{"formula": "beta-Ga2O3", "sg": "C2/m, No. 12", "case": "substitutional platinum on the gallium site, charge 0, spin 1/2, on the Ga site with 6 O at a mean 2.00 Å, about C1 symmetry, nucleus: Pt with 6 O at 2.01 to 2.29 Å, part of the defect and with the most spin", "xc": "PBEsol on HSE06 geometries", "net spin on the atom (in its Voronoi cell) [electrons]": 0.566}
{"formula": "second transition state in the aqueous cleavage of the Ge-Ge bond of Ge(GeH3)(OH)2-GeH3 (a cluster model of germanium) by F⁻", "case": "no further explicit waters, etchant at 1 mol/L, associative path; at this point: Ge-Ge breaks", "xc": "ωB97M-V/SMD//B3LYP-D4", "Ge-Ge Wiberg bond order (bond to the leaving group)": 0.12, "intrinsic atomic orbital charge on the central Ge [e]": 1.36, "intrinsic atomic orbital charge on the leaving Ge [e]": -0.40}
{"formula": "TiB2/o-ZrO2/TiB2 stack in short circuit ((001)-oriented Pca2_1 film, Ti-terminated (0001) electrodes)", "case": "8 cation monolayers, single-domain state, abrupt contacts to AlB2-type TiB2 strained onto the film, P defined relative to centrosymmetric cubic fluorite", "xc": "PBEsol on r²SCAN+rVV10 geometries", "remark": "the same calculation in r2SCAN+rVV10 missed its lab check; includes any change in the interface's bonding", "change in the electron barrier on polarization switching (pointing away from the electrode minus toward it) [eV]": 0.32}
{"formula": "single Sc impurity in organosilicate low-k glass (SiCOH) with one methyl group for each three Si", "case": "for q = +2, averaged over cells with only the lowest-energy site of each counted", "xc": "r²SCAN", "remark": "the glass is a bond-switching model", "Bader charge of Sc [e]": 1.67, "net spin moment [μB]": 1}
{"formula": "alpha-Al2O3", "sg": "R-3c", "case": "V on Al's site, charge -1, 3 unpaired electrons", "xc": "r²SCAN + T-matrix", "remark": "not checked against measurements; the defect's scattering is probably a little low; a charged defect's resonance can depend on the cell's size; leaves out scattering by the defect's spin or reorientation", "lowest resonant phonon-scattering frequency (sharp or broad, from the scattering phase shifts) [THz]": 11}
{"formula": "freestanding (001)-oriented ZrO2 thin film 6 cation layers thick, cut from the ferroelectric orthorhombic Pca2_1 phase", "case": "c as the polar axis, each termination takes up 1 HCl per cell of area 27 Å², terminations named for their as-cleaved polarity", "xc": "r²SCAN+rVV10", "remark": "not checked against measurements; the film left that phase as it relaxed, and what it became depends on the search", "effective coordination number in cation layer 1 (counted from the polarization's positive face)": 6.0}
{"formula": "Si(100)-(2×1), with one H on each dimer atom", "case": "reaction Si-H* + WCl5 → Si-WCl4* + HCl (ligand exchange on a hydrogen-ended surface), 1.18 nm² cell", "xc": "rev-vdW-DF2//r²SCAN+rVV10", "remark": "not checked against measurements", "activation barrier (from the adsorbed state) [eV]": 0.97, "transition-state energy (relative to the separated reactants) [eV]": 0.16, "reverse barrier (from the adsorbed products) [eV]": 0.27, "overall barrier (largest rise from any state to a later one, desorption included) [eV]": 0.97}
{"formula": "gallium zinc oxide (amorphous, 1 Ga per 5 Zn)", "case": "O atom (bonded to 4 Zn; to 5 Zn without the defect; 2.99 Å from the defect) at interstitial H (charge +1; as a hydroxyl; nearest metals Zn at 2.4 Å, Zn at 2.5 Å, Zn at 2.6 Å, Zn at 2.8 Å and Zn at 2.8 Å)", "xc": "r²SCAN", "remark": "not checked against measurements; a learned potential made the glass; without the cell's charged background, about 0.2 eV higher per unit of positive charge; with the core hole its sign may differ", "initial-state O 1s binding-energy shift (relative to its element's mean in the defect-free film) [eV]": -0.19, "initial-state O 1s binding-energy shift (relative to the same atom without the defect) [eV]": -0.01}
{"formula": "V at the Ru(0001)/β-Si3N4(0001) coincidence interface", "case": "solute replacing the most open Ru atom, one per 1.58 nm², 25:3 surface-cell coincidence, 30° rotation, strain on Si3N4 2.6% and 2.6%", "xc": "r²SCAN", "remark": "not checked against measurements; an idealized interface, with no sites tried inside the Si3N4", "segregation energy from a substitutional site in bulk Ru (negative if bound) [eV]": -0.34}
{"formula": "indium gallium oxide (amorphous, 1 In per 1 Ga)", "case": "O atom (bonded to 2 In and 1 Ga; 2.96 Å from the defect) at an O vacancy (charge +2; the missing O was bonded to 3 In and 1 Ga; nearest metals In at 2.4 Å, In at 2.5 Å, Ga at 2.7 Å, In at 2.7 Å and Ga at 3.2 Å)", "xc": "LAK on r²SCAN geometries", "remark": "such values missed their lab check; a learned potential made the glass; the structure isn't a minimum in HSE06", "quadrupole coupling C_Q of ¹⁷O [MHz]": 4.63}
{"formula": "GeSe2 in the amorphous state", "case": "reaction Ge-Se + HCl → Ge-Cl + H-Se of one molecule with one Ge-Se bond, one bond selected for low E_product, r = 2.4 Å, θ(Ge–Se–Ge) = 79°, nearest neighbors of attacked Ge: 4 Se, of leaving Se: 2 Ge", "xc": "PBE0-D3(BJ) on r²SCAN+rVV10 geometries", "remark": "a learned potential made the glass; the highest of 3 saddles", "calculated gap of the cell at Γ (at the transition state) [eV]": 2.28}
{"formula": "Ru(0001), with a quarter layer of O in hcp hollows (2×2)", "case": "band of the C-H stretch of CH3 bonded to C (the lower in wavenumber of 2 such; one mode per cell) at the reacting site after the step ZnEt2 → ZnEt* + Et*, 1.0 nm² cell", "xc": "r²SCAN+rVV10", "remark": "such values missed their lab check in r2SCAN+rVV10; the product may have lower forms", "harmonic wavenumber [cm-1]": 2638, "anharmonic wavenumber (Morse estimate) [cm-1]": 2506, "harmonic wavenumber with D in place of H [cm-1]": 1927}
{"formula": "CaF2(111)", "case": "ligand transfer F* + TiCl4 → Cl* + TiFCl3, which hands Cl to a top Ca atom (originally bonded to 7 F), periodic surface cell, 1.52 nm² in area", "xc": "transition-state theory on RPBE//r²SCAN+rVV10", "remark": "r2SCAN+rVV10 missed its lab check on barriers; a higher saddle may lie on the way", "log10 of the rate of crossing the barrier in s⁻¹ (from the gas at 1 Torr, per free site, 150 °C)": -15.3, "log10 of the rate of crossing the barrier in s⁻¹ (from the gas at 1 Torr, per free site, 250 °C)": -12.4, "log10 of the rate of crossing the barrier in s⁻¹ (from the gas at 1 Torr, per free site, 350 °C)": -10.4}
{"formula": "intermediate local minimum on the potential energy surface of the gas-phase protolysis Ta(OH)2Br3 + H2O → Ta(OH)3Br2 + HBr", "case": "multiplicity = 1, with the newly formed Ta-O bond, the pre-existing H-O bond and no other reacting bond", "xc": "ωB97X-D3(BJ)", "Ta-Br distance (bond that the reaction breaks) [Å]": 3.67, "Ta-Br Mayer bond order (bond that the reaction breaks)": 0.14, "H-O distance (bond that the reaction breaks) [Å]": 1.02, "H-O Mayer bond order (bond that the reaction breaks)": 0.80, "Ta-O distance (bond that the reaction forms) [Å]": 2.21, "Ta-O Mayer bond order (bond that the reaction forms)": 0.47}
{"formula": "bare Ir(111)", "case": "C atom (in C5H7CuO2; bonded to O and 2 C; one of 2 alike) of the adsorbed product of the step Cu(acac)2 → Cu(acac)* + acac*, coverage 0.98 per nm²", "xc": "PBEsol ΔSCF on r²SCAN+rVV10 geometries", "remark": "its lab check passed, but had no case like this; the product may have lower forms; a charge-transfer final state, so the main line may lie higher", "core-level C 1s binding energy (from the Fermi level, calibrated to one measured line) [eV]": 286.01}
{"formula": "W-substituted α-Ga2O3 (R-3c) ([W] = 2.6×10²¹ cm⁻³, 6.25% of Ga sites)", "case": "neutral dopants on a regular lattice, r2SCAN cell of the dopant-free crystal, SOC off", "xc": "TASK on r²SCAN geometries", "remark": "not checked against measurements", "share of the conduction band edge on W [%]": 1.4, "spin splitting of the conduction band edge (minority minus majority) [eV]": 0.116}
{"formula": "pristine platinum (111) substrate", "case": "surface Pt atom (bonded to 9 Pt, and to 2 C of the adsorbate; 0.2 Å above the adsorbate-free surface's top heavy atom) beside intact adsorbed hexafluoroacetylacetone (enol), coverage 0.94 × 10¹⁴ cm⁻²", "xc": "r²SCAN+rVV10", "shortest bond length Pt-Pt [Å]": 2.72, "longest bond length Pt-Pt [Å]": 3.03, "shortest bond length Pt-C (to the adsorbate) [Å]": 2.16, "longest bond length Pt-C (to the adsorbate) [Å]": 2.24}
{"formula": "ordered Ga0.75Al0.25P", "sg": "P-43m, No. 215", "case": "zinc at an interstitial site, ordered alloy", "xc": "r²SCAN", "remark": "the guest may have taken a host atom's site", "Bader charge of the Zn atom (defect charge 0) [e]": 0.61}
{"formula": "the aqueous cleavage of the Hf-O bond of Hf(OH)3-OTi(OH)3 (a cluster model of doped or mixed HfO2) by HCl", "case": "3 further explicit waters, etchant at 1 mol/L, its parts already together, a path on which the metal first binds the new group", "xc": "ωB97M-V/SMD//B3LYP-D4", "remark": "this method missed its lab check; includes the metal's uptake of water; the metal may hold too few waters; forms with a further bridge, which can be much lower, were left out", "electronic energy of the second transition state relative to the separated reactants (2 H transfers) [kJ/mol]": -98.0, "electronic energy of the second intermediate relative to the separated reactants (with the bond whole and a new group other than water on the metal) [kJ/mol]": -115.3, "electronic energy of the third transition state relative to the separated reactants (Hf-O breaks) [kJ/mol]": -100.6}
{"formula": "the transition state of the gas-phase protolysis RuHF4 + H2 → RuH2F3 + HF", "case": "quartet path, step 1 of 2", "xc": "ωB97X-D3(BJ)", "Ru-F distance (bond that the reaction breaks) [Å]": 2.05, "Ru-F Mayer bond order (bond that the reaction breaks)": 0.38, "H-H distance (bond that the reaction breaks) [Å]": 0.99, "H-H Mayer bond order (bond that the reaction breaks)": 0.49, "Ru-H distance (bond that the reaction forms) [Å]": 3.63, "Ru-H Mayer bond order (bond that the reaction forms)": 0.13}
{"formula": "indium zinc oxide (amorphous, 1 In per 1 Zn)", "case": "O atom (bonded to 1 In and 2 Zn; 3.15 Å from the defect) at an O vacancy holding one H (charge -1; as H on metal; the missing O was bonded to 1 In and 2 Zn; nearest metals Zn at 1.8 Å, In at 2.4 Å, Zn at 2.4 Å, In at 3.4 Å and Zn at 3.7 Å)", "xc": "r²SCAN", "remark": "not checked against measurements; a learned potential made the glass; it may ionize in a larger cell; metals trap two of the electrons, and in HSE06 such forms are almost never as stable as charge +1; without the cell's charged background, about 0.2 eV higher per unit of positive charge; with the core hole its sign may differ", "initial-state O 1s binding-energy shift (relative to its element's mean in the defect-free film) [eV]": -0.47, "initial-state O 1s binding-energy shift (relative to the same atom without the defect) [eV]": -0.26}
{"formula": "amorphous In-Ga-Zn oxide (In:Ga:Zn = 2:1:2)", "case": "O atom (bonded to 1 In, 1 Ga and 1 Zn at 1.83 to 2.10 Å), defect-free, quenched sample 7", "xc": "r²SCAN", "remark": "such values missed their lab check; a learned potential made the glass", "quadrupole coupling C_Q of ¹⁷O [MHz]": 5.44, "field-gradient asymmetry η": 0.53}
{"formula": "one W adatom on strained Cu(110) (εxx = εyy = +3%)", "xc": "r²SCAN+rVV10", "remark": "not checked against measurements; the adatom is metastable, as it's lower once it enters or rearranges the surface; functionals disagree on its spin", "hopping diffusion barrier in the second easiest direction [eV]": 1.711, "barrier for exchange with a surface atom [eV]": 0.124}
{"formula": "amorphous In-Zn oxide (In:Zn = 2:1)", "case": "O atom (bonded to 3 In and 1 Zn; 3.90 Å from the defect) at an O vacancy holding two H (charge 0; as two H on metals; the missing O was bonded to 4 In; nearest metals In at 1.9 Å, In at 2.1 Å, In at 2.4 Å, In at 2.6 Å and In at 3.4 Å)", "xc": "LAK on r²SCAN geometries", "remark": "such values missed their lab check; a learned potential made the glass", "quadrupole coupling C_Q of ¹⁷O [MHz]": 3.27}